Calculated properties

monoclinic K$_{2}$Li$_{2}$PbO$_{4}$ (C2/m, no. 12) by rSCAN (remark: doubtful: it includes the strain energy of another functional's geometry) -> formation energy -1.65 eV atom⁻¹
monoclinic Mg$_{2}$CdSc$_{6}$In$_{3}$ (C2/m, no. 12) by PET-OMat-S (machine-learned potential) -> formation energy -0.32 eV atom⁻¹
rhombohedral NaZnSH (R$\bar{3}$m, no. 166) by HSE -> formation energy -0.71 eV atom⁻¹
NbPd6Sn (P4/mmm) by r²SCAN -> formation energy -0.46 eV atom⁻¹
orthorhombic CdIn$_{2}$GeSb$_{2}$As$_{2}$ (Fmm2, no. 42) by HSE -> formation energy -0.16 eV atom⁻¹
Rb2In2SiGe3O12 (P1) by DFT-LDA (remark: doubtful: it includes the strain energy of another functional's geometry) -> formation energy -2.20 eV atom⁻¹
Ag7Cu (Fm-3m) by MACE-MPA-0 (machine-learned potential) -> formation energy 0.05 eV atom⁻¹
tetragonal Hf$_{4}$ZnP (I422, no. 97) by WC -> formation energy -0.65 eV atom⁻¹
Ti4WRu (P4/mmm) by MACE-MPA-0 (machine-learned potential) -> formation energy -0.23 eV atom⁻¹
K2HgTe (Fm-3m) by GGA-PBEsol -> formation energy -0.73 eV atom⁻¹
ErScO2 (R-3m) by MS-B86bl -> formation energy -2.78 eV atom⁻¹
CaCl2 (P42/mnm) by r2SCAN+D3(BJ) (remark: doubtful: it includes the strain energy of another functional's geometry) -> formation energy -2.79 eV atom⁻¹; vs observed: CaCl2 (Pnnm): formation enthalpy = -190.7 kcal/mol